Calculated properties

ordered InAs0.5Sb0.5 (110) (No. 26), 11.6 Å film | HSE06 | CBM depth below vacuum 4.0 eV
CdPb3S2Se2 (11-20) (No. 166), 10.4 Å film | SCAN+rVV10 | CBM depth below vacuum 4.2 eV
SnCs2BrI3 (100) (No. 71), 5.8 Å film | HISS | CBM depth below vacuum 2.8 eV
HfNAt (No. 59), 2D slab, 2 layers | r²SCAN+rVV10 | CBM depth below vacuum 3.7 eV
SiGe (Cm), (010) surface, 3.9 Å film, hydrogen-capped | WC | CBM depth below vacuum 2.8 eV
SnS (010) (No. 19), 14.8 Å film | PBEsol | CBM depth below vacuum 4.1 eV [lab value: SnS (Pnma): electron affinity = 3.65 eV (single crystal, 300 K, XPS and IPES)]
orthorhombic YLaO3 (001), 8.8 Å film | HISS | CBM depth below vacuum 1.4 eV
LiVSi2O6 (C2/c), (001) surface, 7.4 Å film | HSE06 (remark: doubtful) | CBM depth below vacuum 5.9 eV
WMo4Se10 (Cm), sheet, 1 layer | optPBE-vdW | CBM depth below vacuum 4.0 eV
K2PdF4 (C2/m), (110) surface, 10.0 Å film | MS1 | CBM depth below vacuum 1.9 eV
SrTeO4, film, in (100) orientation,, about 8 Å thick | r2SCAN | CBM depth below vacuum 4.7 eV
Ba2PI (11-20) (No. 166), 4.7 Å film | HSE06 | CBM depth below vacuum 1.5 eV
H4NI (No. 129), 2D slab, 2 layers | r²SCAN+SOC | CBM depth below vacuum 2.4 eV
GaGeSe (No. 166), 2D slab, 2 layers | SCAN+rVV10 | CBM depth below vacuum 4.4 eV
CrInS3, neutral In-site vacancy in a sheet, 20-atom cell | r²SCAN+rVV10 (remark: doubtful) | CBM depth below vacuum 6.4 eV
Ga3Al2N3P2 (R3m), (11-20) surface, 5.1 Å film | HSE06 | CBM depth below vacuum 3.9 eV